Computed values

[r2SCAN+D3(BJ)] SnSSe [C2/m], sheet, 1 layer: electron band mass = 0.34 m_0
[LDA] CsClF6 [R-3]: electron band mass = 2.34 m_0
[optB88-vdW] Pt2ZrS2Se4 [No. 8], sheet, 4 monolayers: electron band mass = 0.47 m_0
[OFR2] ordered Sc2Te1.5Se1.5 [No. 5] (remark: doubtful): electron band mass = 1.06 m_0
[PBEsol] potassium tin tribromide [No. 63]: electron band mass = 0.47 m_0
[r2SCAN] ordered GaP0.6As0.4 [No. 8] (remark: doubtful): electron band mass = 0.26 m_0
[LDA] PdGeS2Se [No. 12]: electron band mass = 0.35 m_0
[rVV10] SbSeCl [No. 166], sheet, 3 monolayers: electron band mass = 0.19 m_0